First-principles data

According to r²SCAN+rVV10, α-Tl$_2$Te$_2$O$_5$ has a calculated E$_{gap}$ of 2.8 eV.
According to r2SCAN meta-GGA, W$_6$MoCr (Cmmm, orthorhombic) has a reflectance (λ = 450 nm) of 56 %, a reflectance (λ = 550 nm) of 56 %, a reflectance (λ = 633 nm) of 55 % and a reflectance (λ = 650 nm) of 56 %.
At the r²SCAN+rVV10 level, Rb$_2$NpI$_4$Br$_2$ (C2/m, monoclinic) shows an effective mass of electrons of 5.20 m₀.
At the r2SCAN meta-GGA level, Mg$_2$Pd$_5$Al (Pbam, orthorhombic) shows a Drude plasma energy ħΩ_p of 4.48 eV, a Fermi velocity v$_F$ (rms) of 7.63 ×10⁵ m/s, a product of electrical resistivity ρ and carrier mean free path λ of 19.4 ×10⁻¹⁶ Ω m², a minimum plasma energy ħω_p of 4.26 eV, a maximum Drude plasma frequency of 4.61 eV and a resistivity–mean free path product along the best axis of 18.7 ×10⁻¹⁶ Ω m².
At the r2SCAN meta-GGA level, Fe$_6$Co (R-3, rhombohedral) shows a mean Fe Bader volume of 11.5 Å^3 and a mean Co Bader volume of 11.9 Å^3.
At the r²SCAN+rVV10 level, C10H3Br2Cl2IN2 (P1) shows a shortest C–H bond length of 1.08 Å, a shortest C–N bond length of 1.32 Å, a nearest-neighbour spacing d(C–C) of 1.39 Å, a shortest C–Cl bond length of 1.72 Å, a shortest C–Br bond length of 1.88 Å and a shortest C–I bond length of 2.09 Å.
According to r2SCAN meta-GGA, CrNi6Ag (P4/mmm) has a Cr 3d partial density of states at the Fermi level per eV per Cr atom of 1.30, a Ni 3d partial density of states at the Fermi level per eV per Ni atom of 1.06 and an Ag 4d partial density of states at the Fermi level per eV per Ag atom of 0.15.
At the r²SCAN+rVV10 level, Ba$_3$Pd$_2$Bi$_3$ (Cmcm, orthorhombic) shows a ΔE$_f$ of -0.9 eV/atom.
According to r2SCAN meta-GGA, NaCuScCl$_6$ (C2, monoclinic) has a shortest Cu–Cl bond length of 2.32 Å, a shortest Sc–Cl bond length of 2.41 Å and a shortest Na–Cl bond length of 2.77 Å.
According to r2SCAN meta-GGA, CuAu$_5$In$_2$ (Pbam, orthorhombic) has a DOS at E$_F$ with SOC of 0.29 per eV per atom.
According to r2SCAN meta-GGA, LiZrP (I4/mmm, tetragonal) has a cell volume per atom of 16 Å³ per atom.
According to r²SCAN+rVV10, Ca$_2$SnBi$_6$ (C2/m, monoclinic) has a ρλ along the worst axis of 35.4 ×10⁻¹⁶ Ω m².